[HSE06 hybrid DFT] α-Al2O3 in R-3c, interstitial N, charge +1, spin 1, about C1 symmetry, nucleus: O with 1 N at 1.26 Å and 2 Al at 1.86 to 2.16 Å, 1.26 Å from the atom with the most spin (remark: a lower, rearranged state exists; the ground state is unsure): smallest-magnitude principal value of the ¹⁷O hyperfine tensor = -25.8 MHz, principal component of A(¹⁷O) with the second-largest magnitude = 28.1 MHz, ¹⁷O HFC principal value Aii (greatest in magnitude) = -77.5 MHz, core correction A1c to the ¹⁷O Fermi-contact hyperfine coupling = 42.9 MHz
[HSE06 hybrid DFT] monoclinic ZrO2 in P21/c, vacancy of O next to a vacancy of Zr, charge -3, spin 1/2, on the O site with 3 Zr at a mean 2.09 Å, about C1 symmetry, nucleus: O with 4 Zr at 2.16 to 2.28 Å, 2.25 Å from the atom with the most spin: smallest-magnitude principal value of the ¹⁷O hyperfine tensor = -6.61 MHz, principal component of A(¹⁷O) with the second-largest magnitude = -6.64 MHz, ¹⁷O HFC principal value Aii (greatest in magnitude) = -11.6 MHz, core correction A1c to the ¹⁷O Fermi-contact hyperfine coupling = 0.90 MHz
[HSE06 hybrid DFT] quartz (silicon dioxide) in P3₂21, no. 154, defect pair of Al on the Si site and N on the O site (AlSi–NO), charge 0, spin 1, about C1 symmetry, nucleus: O with 1 Si at 1.59 Å and 1 Al at 1.70 Å, 2.71 Å from the atom with the most spin: smallest-magnitude principal value of the ¹⁷O hyperfine tensor = -2.45 MHz, principal component of A(¹⁷O) with the second-largest magnitude = -3.17 MHz, ¹⁷O HFC principal value Aii (greatest in magnitude) = -15.9 MHz, core correction A1c to the ¹⁷O Fermi-contact hyperfine coupling = 3.62 MHz
[HSE06 hybrid DFT] monoclinic HfO2 in P21/c, Au on Hf's site, charge +2, spin 1/2, about C1 symmetry, nucleus: O with 1 Au at 2.01 Å and 2 Hf at 2.16 to 2.22 Å, 2.64 Å from the atom with the most spin: smallest-magnitude principal value of the ¹⁷O hyperfine tensor = -0.22 MHz, principal component of A(¹⁷O) with the second-largest magnitude = 0.30 MHz, ¹⁷O HFC principal value Aii (greatest in magnitude) = -17.4 MHz, core correction A1c to the ¹⁷O Fermi-contact hyperfine coupling = 4.79 MHz
[HSE06 hybrid DFT] monoclinic HfZrO₄ (hafnium zirconate) in Pc, no. 7, hafnium–oxygen divacancy (VHf–VO), polar orthorhombic phase, Hf and Zr in alternate (001) planes, charge -1, spin 1/2, on the O site with 2 Hf and 1 Zr at a mean 2.11 Å, about C1 symmetry, nucleus: O with 2 Zr at 2.10 Å, 1 O at 2.22 Å and 1 Hf at 2.70 Å, with the most spin (remark: this charge is never the stable one): smallest-magnitude principal value of the ¹⁷O hyperfine tensor = 63.3 MHz, principal component of A(¹⁷O) with the second-largest magnitude = 64.7 MHz, ¹⁷O HFC principal value Aii (greatest in magnitude) = -257 MHz, core correction A1c to the ¹⁷O Fermi-contact hyperfine coupling = 92.8 MHz